DFT results

rev-vdW-DF2 gives Al(CH₃)₂Cl adsorbed on (110)-oriented NiAl with Al/Ni termination after predeposition of 22.4 Ni atoms/nm² (0.94 nm² cell) (remark: the surface itself rearranges; the program warned about an electronic state; the layer rearranges into a higher form than its reference, and a lower one may exist) a closest Al(ads)–Ni(surf) contact of 2.37 Å, a closest C(ads)–Ni(surf) contact of 1.97 Å, a closest Cl(ads)–Ni(surf) contact of 2.21 Å, a maximum Al-C bond length within the adsorbate of 2.29 Å and an Al-Cl bond length of the adsorbed species of 2.31 Å.